Calculated properties

According to HSE, a neutral nitrogen vacancy in Hf4BN3 [No. 221] (simulation box of 32 atoms) has an electronic DOS in a window of about ±0.4 eV centered on the Fermi energy of 0.223 states/eV per atom.

According to SCAN, MoWRu6Ge8 [R3] has an electronic DOS in a window of about ±0.4 eV centered on the Fermi energy of 0.562 states/eV per atom.

According to DFT-LDA, a neutral Nb vacancy in ZrTiNbN3 [I4mm] (30-atom cell) has an electronic DOS in a window of about ±0.4 eV centered on the Fermi energy of 0.326 states/eV per atom.

At the HSE03 level, substitutional copper on the cobalt site (next to 12 Co) in IrCo7 [No. 225] (1-in-28 replacement) shows an electronic DOS in a window of about ±0.4 eV centered on the Fermi energy of 0.284 states/eV per atom, a spin polarization ratio near the Fermi energy of -43.64 %, a total magnetization of the cell of 57.71 μ_B and a maximum atom-resolved spin moment of 2.101 μ_B.

At the r²SCAN level, a neutral boron vacancy (next to 2 B and 8 Fe) in MnFe6CoB4 [No. 35] (simulation box of 36 atoms) shows an electronic DOS in a window of about ±0.4 eV centered on the Fermi energy of 0.515 states/eV per atom, a spin polarization ratio near the Fermi energy of -34.02 %, a total magnetization of the cell of 55.37 μ_B and a maximum atom-resolved spin moment of 2.812 μ_B.

According to GGA-PBEsol, Ti4CuAl5 [No. 156] has an electronic DOS in a window of about ±0.4 eV centered on the Fermi energy of 0.767 states/eV per atom.

At the r2SCAN+SOC level, substitutional hafnium on the lanthanum site (14-fold site) in La3Ir2 [No. 148] (1-in-18 replacement) shows an electronic DOS in a window of about ±0.4 eV centered on the Fermi energy of 0.771 states/eV per atom.

According to r2SCAN-L, substitutional niobium on the vanadium site (13-fold site) in divanadium phosphide [No. 62] (x_Nb = 12.5%) has an electronic DOS in a window of about ±0.4 eV centered on the Fermi energy of 0.782 states/eV per atom.

According to r²SCAN, substitutional scandium on the zirconium site in Mg2ZrPt3 [No. 123] (1-in-4 replacement) has an electronic DOS in a window of about ±0.4 eV centered on the Fermi energy of 0.449 states/eV per atom.

According to HSEsol, a neutral Ni vacancy (4-fold site) in CoNi5S8 [I-4m2] (28-atom cell) has an electronic DOS in a window of about ±0.4 eV centered on the Fermi energy of 0.302 states/eV per atom.

At the AM05 level, a neutral copper vacancy in Y2NiCuC [No. 123] (simulation box of 30 atoms) shows an electronic DOS in a window of about ±0.4 eV centered on the Fermi energy of 0.645 states/eV per atom.

At the r²SCAN level, a neutral tungsten-on-molybdenum antisite (site 2 of 3) in Ta2W2Mo3P7 [No. 156] (simulation box of 56 atoms) (remark: doubtful) shows an electronic DOS in a window of about ±0.4 eV centered on the Fermi energy of 0.343 states/eV per atom.